First-principles data

Calculations on the gas-phase ligand exchange TaH3F2 + AlH3 → TaH4F + AlH2F with ωB97X-D3(BJ) yield a length of the newly formed Ta–H bond in the first product of 1.76 Å, a MBO(Ta–H) for the new bond in the first product of 0.97, a Ta Hirshfeld charge (first product) of 0.68 e, an Al-F distance (new bond, second product) of 1.66 Å, a MBO(Al–F) for the new bond in the second product of 1.08 and a Hirshfeld charge on Al in the second product of 0.61 e.